Computed values

formula; space group; case; functional; remark; result; measured
Ti2GeNi3; No. 5; -; BLYP; -; density of states N(E) averaged over approximately EF ± 0.4 eV 0.754 states/eV per atom; -
Pt3PdGeSi3; No. 6; substitutional arsenic on the silicon site (next to 1 Pd, 5 Pt and 2 Si), sublattice concentration 1/12; GGA-PBE; doubtful: it includes the strain energy of another functional's geometry; substitutional energy 0.89 eV; -
Ga5PAs4; R3m; (11-20) surface, 6.0 Å film; GGA-PBE; -; calculated band gap 0.38 eV; GaP0.2As0.8 (alloy, F-43m): band gap = 1.67 eV (polycrystal, 1e+17 carriers per cm³, 300 K, direct, electroreflectance)
YSc4N5; I4/m; -; GGA-PBEsol; -; lowest optical-branch frequency at the BZ center (negative for an imaginary mode) 198.4 cm⁻¹; -
CrMnTe2; No. 164; (11-20)-oriented surface, t_film = 6.1 Å; GGA-PBEsol; -; "density of states N(E) averaged over approximately EF ± 0.2 eV 0.636 states/eV per atom; spin polarization near the Fermi level 29.12 %; maximum atom-resolved spin moment 3.616 μB"; -
Cu3Zn2; Immm; -; GGA-PBE; -; E_form -0.08 eV/atom; -
BN (boron nitride); No. 187; 2D sheet, 4-layer; rev-vdW-DF2; doubtful; electron affinity (EA) 1.72 eV; BN (cubic, F-43m): electron affinity = -0.3 eV
Al3B5N8; No. 8; -; HSE06 hybrid DFT; -; calculated band gap 4.67 eV; -
WC-type niobium mononitride; -; (11-20)-oriented surface, t_film = 5.8 Å; MACE-MPA-0 (machine-learned potential); -; specific surface energy 2.38 J/m²; -
Cd2I3Cl; R-3m; -; MS2; doubtful: it includes the strain energy of another functional's geometry; E_form -0.79 eV/atom; -
TiNbC2; No. 123; (110)-oriented surface, t_film = 6.6 Å; PET-OMAD-S (machine-learned potential); -; specific surface energy 1.77 J/m²; -
Al3BN4; No. 111; neutral missing aluminum atom (site 2 of 2), biaxially strained by +2.4% in the (001) plane, cell of 32 atoms; GGA-PBE; -; "total spin moment per cell 3 μB; maximum atom-resolved spin moment 0.530 μB"; -